Q: What does r²SCANh give for tetragonal LiLaOSe in P4/nmm, no. 129?
A: The computed band gap is 3.9 eV.